First-principles data

Compound  Functional  Ti Hirshfeld charge (first product) [e]  r(N–H) for the bond formed in the second product [Å]  Mayer bond order (MBO) of the newly formed N–H bond in the second product  Hirshfeld charge at the N center of the second product [e]
the gas-phase abstraction Ti(CH3)2Cp2 + NH2 → Ti(CH2)(CH3)Cp2 + NH3  ωB97X-D3(BJ)  0.31  1.01  1.00  -0.33